First-principles data

Within r2SCAN, the aluminum gallium arsenide Al2GaAs3 [R3] is found to have a highest zone-centre vibration of the computed cell of 361.5 cm⁻¹. Within HSE06, Rb2YScSe3S [Pm] is found to have a highest zone-centre vibration of the computed cell of 268.5 cm⁻¹ and an energy of mixing from Rb2YScSe4 and Rb2YScS4 in the P2/m structure of 1.533 meV/atom. Within SevenNet-0+D3(BJ) (machine-learned potential), HgSiSe [Pmn21] (remark: doubtful: it relaxed to a cell whose proportions differ from the given one's by over 8%) is found to have a highest zone-centre vibration of the computed cell of 310.6 cm⁻¹. Within rigid-ion Morse (force field), the barium strontium zirconium oxide BaSrZr2O6 [P-6m2] is found to have a highest zone-centre vibration of the computed cell of 978.0 cm⁻¹. Within PBEsol, ZnTaNO2 [I4/mcm] is found to have a highest zone-centre vibration of the computed cell of 962.6 cm⁻¹. nickel digermanide (NiGe2) [Fm-3m] was studied in HSE06, where its highest zone-centre vibration of the computed cell equals 239.7 cm⁻¹. K3NaS4O10 [Pm] was studied in PBEsol, where its highest zone-centre vibration of the computed cell equals 1156 cm⁻¹. Within HSE06, B3 zinc(II) oxide is found to have a highest zone-centre vibration of the computed cell of 558.6 cm⁻¹. the yttrium indium oxide YIn5O9 [Cm] was studied in SevenNet-0+D3(BJ) (machine-learned potential), where its highest zone-centre vibration of the computed cell equals 602.4 cm⁻¹. Within r²SCAN+D3(BJ), W2Mo2Se7S [P1] is found to have a highest zone-centre vibration of the computed cell of 390.1 cm⁻¹ and an energy of mixing from WMoSe4 and WMoS4 in the Cm structure of 0.054 meV/atom. the potassium copper arsenide K2CuAs [Cmcm] was studied in PET-OMat-S (machine-learned potential), where its highest zone-centre vibration of the computed cell equals 262.7 cm⁻¹. Ca4AsSeSCl [I-4m2] was studied in r²SCAN+D3(BJ), where its highest zone-centre vibration of the computed cell equals 234.5 cm⁻¹ and its energy of mixing from Ca4AsS2Cl and Ca4AsSe2Cl in the I4/mmm structure equals 1.462 meV/atom. Ga2SbP [P-4m2] was studied in PBEsol, where its highest zone-centre vibration of the computed cell equals 321.6 cm⁻¹ and its energy of mixing from GaP and GaSb in the F-43m structure equals 71.13 meV/atom. the francium silver oxide FrAgO2 [Cmcm] was studied in r2SCAN, where its highest zone-centre vibration of the computed cell equals 588.7 cm⁻¹. Within HSE06, MgInIBrCl [Pmmm] is found to have a highest zone-centre vibration of the computed cell of 313.9 cm⁻¹. As2SeSCl2 [Pm] was studied in rVV10, where its highest zone-centre vibration of the computed cell equals 298.5 cm⁻¹. Sn2Pb2SSe2Te [Pmm2] was studied in r2SCAN, where its highest zone-centre vibration of the computed cell equals 203.4 cm⁻¹. Within SevenNet-0 (machine-learned potential), the zirconium titanium sulfide ZrTiS4 [Imma] is found to have a highest zone-centre vibration of the computed cell of 324.4 cm⁻¹. Cd3SeSTe [C2221] was studied in HSE06, where its highest zone-centre vibration of the computed cell equals 262.4 cm⁻¹ and its energy of mixing from Cd3Se2Te and Cd3S2Te in the I-4m2 structure equals 0.672 meV/atom. Within r2SCAN, Zr2TeSe6 [C2/m] is found to have a highest zone-centre vibration of the computed cell of 244.3 cm⁻¹. SiGe3O8 [P1] was studied in PBEsol, where its highest zone-centre vibration of the computed cell equals 1030 cm⁻¹ and its energy of mixing from GeO2 and SiO2 in the Ama2 structure equals 7.027 meV/atom. yttrium orthoaluminate (YAlO3) [P63cm] was studied in MACE-MPA-0 (machine-learned potential), where its highest zone-centre vibration of the computed cell equals 826.6 cm⁻¹. potassium bromide (KBr) [Cmcm] was studied in PBEsol, where its highest zone-centre vibration of the computed cell equals 134.0 cm⁻¹. Within MACE-MPA-0 (machine-learned potential), the Sc-Ag-Al-Ga compound Sc2Ag2AlGa [Amm2] is found to have a highest zone-centre vibration of the computed cell of 296.4 cm⁻¹.